formula & space group & case & method & remark & result \\
\hline
tetragonal Ba$_2$Nb$_3$O$_8$S$_2$Ta$_4$ & I4/mmm & - & r2SCAN & - & surface energy weighted by Wulff facet area fractions 0.61 J/m2; relative area of the most exposed facet family in the Wulff construction 70 %; flatness of the crystal's equilibrium form 4.48; elongation of the equilibrium morphology 1; Wulff crystal sphericity 0.63; formation energy of a 5-nanometer particle -2.281 eV atom⁻¹ \\
monoclinic HfNTe & C2/c & - & HSEsol & - & net spin moment 0.00 Bohr magnetons per atom \\
rhombohedral Ba$_3$Na$_2$O$_4$ & R-3m & (0001) surface & band alignment in G0W0 (on r²SCAN's bands) & about 0.6 eV more on a face of like energy & IP (G0W0, most stable surface) 3.92 eV; G0W0 electron affinity -0.52 eV \\
Ge3Se5 & P-3m1 & - & PBEsol & - & ΔE$_f$ -0.20 eV atom⁻¹ \\